{"compound": "Al3Ga3P2As4", "space_group": "No. 156", "method": "DFT (PBEsol)", "computed largest energy gap near the Fermi level [eV]": 0.945, "computed energy separation between the highest filled and lowest empty states [eV]": 0.945}
{"compound": "Cd4TeSe3", "space_group": "P-43m", "method": "DFT (r2SCAN)", "mixing enthalpy with respect to F-43m CdTe and F-43m CdSe [meV atom⁻¹]": 11.37}
{"compound": "CuTh2 (101) surface", "space_group": "No. 140", "system": "8.9 Å thick film", "method": "DFT (r2SCAN)", "average nearest-neighbor distance [Å]": 2.902, "film thickness (nucleus to nucleus) [Å]": 7.224, "shortest nearest-neighbor distance [Å]": 2.809}
{"compound": "SiO2", "space_group": "No. 33", "system": "neutral oxygen vacancy (site 2 of 2), 24-atom supercell", "method": "DFT (PBEsol)", "computed largest energy gap near the Fermi level [eV]": 5.515, "computed energy separation between the highest filled and lowest empty states [eV]": 5.515, "experimental value": "undoped SiO2 (amorphous, fused silica): band gap = 9.0 eV (298 K)"}
{"compound": "CaMnO3", "space_group": "Pnma", "system": "(100) surface, 7.9 Å film", "method": "DFT-LDA", "remark": "not the ground state", "surface energy [J m-2]": 1.58}
{"compound": "Ir3Cu", "space_group": "No. 221", "method": "DFT (PBEsol)", "enthalpy of formation [eV/atom]": 0.23}
{"compound": "AlGaTe2", "space_group": "No. 156", "system": "free-standing 2D crystal, 1L nanosheet", "method": "PBE+D3(BJ)", "enthalpy of formation [eV/atom]": -0.24}
{"compound": "TiHfSi2O8", "space_group": "No. 1", "method": "DFT-LDA", "remark": "doubtful: it includes the strain energy of another functional's geometry", "mixing enthalpy with respect to C2 TiSiO4 and C2 HfSiO4 [meV atom⁻¹]": -1.628}
{"compound": "PbCl2 (110) surface", "space_group": "No. 225", "system": "12.2 Å thick film", "method": "hybrid DFT (HSE06)", "computed minimum direct band gap [eV]": 4.374, "experimental value": "bulk PbCl2 (orthorhombic, Pnma): band gap = 4.88 eV (298 K)"}
{"compound": "Sn2SiGeO8", "space_group": "No. 71", "system": "neutral tin vacancy, 24-atom supercell", "method": "PBEsol0", "remark": "doubtful: the moment doesn't fit the electron count, so bands are partly filled on this k-mesh", "computed largest energy gap near the Fermi level [eV]": 1.474, "computed energy separation between the highest filled and lowest empty states [eV]": 0.000, "net spin magnetisation per cell [Bohr magnetons]": 2.999, "largest single-site spin moment (m_max) [Bohr magnetons]": 0.555}
{"compound": "Sn5Si3", "space_group": "No. 215", "method": "GFN1-xTB (tight binding)", "maximum zone-centre vibrational frequency of the computational cell [cm-1]": 354.6, "ΔH_mix from the Fd-3m end members Si and Sn [meV atom⁻¹]": 147.5}
{"compound": "InScSi2O7", "space_group": "No. 5", "method": "DFT (PBEsol)", "enthalpy of formation [eV/atom]": -2.81}
{"compound": "TaScO4", "space_group": "No. 15", "method": "r2SCAN+rVV10", "computed largest energy gap near the Fermi level [eV]": 4.239, "computed energy separation between the highest filled and lowest empty states [eV]": 4.239}
{"compound": "Pt2SnS2Te3Se", "system": "free-standing 2D crystal", "method": "DFT (PBEsol)", "enthalpy of formation [eV/atom]": -0.30}
{"compound": "Al2CO", "space_group": "No. 187", "system": "tin-on-aluminum substitution (next to 3 C and 2 O), 1 out of 16", "method": "DFT (PBEsol)", "remark": "doubtful", "net spin magnetisation per cell [Bohr magnetons]": 0.259, "largest single-site spin moment (m_max) [Bohr magnetons]": 0.009}
{"compound": "Si5Ge2Sn3", "space_group": "R3m", "system": "P substituting for Si (site 3 of 5), 6.67% P", "method": "SCAN", "N(E) within ~0.4 eV of E_F [states/eV per atom]": 0.129}
{"compound": "Pb2TeS (11-20) surface", "space_group": "No. 166", "system": "8.7 Å thick film", "method": "DFT (r2SCAN)", "surface energy [J m-2]": 0.26}
{"compound": "In3P2As", "space_group": "P3m1", "system": "Ru substituting for In (next to 1 As and 3 P), 1 in 12", "method": "DFT (PBE)", "substitution energy [eV]": 1.50}
{"compound": "AlSc3N4", "space_group": "No. 47", "system": "carbon-on-nitrogen substitution (site 2 of 3), +0.75% equibiaxial strain in (100) ∥ cubic {110}, replacing 1 in every 16", "method": "DFT-LDA", "remark": "doubtful: it includes the strain energy of another functional's geometry", "substitution energy [eV]": 4.76}
{"compound": "SnTiS3Se", "space_group": "No. 156", "method": "hybrid DFT (HSE06)", "computed largest energy gap near the Fermi level [eV]": 0.680, "computed energy separation between the highest filled and lowest empty states [eV]": 0.680}
{"compound": "MnFeNi", "space_group": "I4mm", "method": "MACE-MPA-0 (machine-learned potential)", "enthalpy of formation [eV/atom]": 0.02}
{"compound": "TiSSe", "space_group": "No. 164", "system": "free-standing 2D crystal, number of layers: 2", "method": "PBE+D3(BJ)", "average nearest-neighbor distance [Å]": 2.469, "thickness d from the bottommost to the topmost atom [Å]": 9.175, "mean interlayer distance [Å]": 5.957}
{"compound": "HfTiSi2", "space_group": "Pmn21", "system": "(010) surface, 19.9 Å film", "method": "DFT (PBEsol)", "surface energy [J m-2]": 2.85}
{"compound": "NiPdGe (100) surface", "space_group": "No. 129", "system": "7.2 Å thick film", "method": "DFT (PBE)", "N(E) within ~0.2 eV of E_F [states/eV per atom]": 0.433}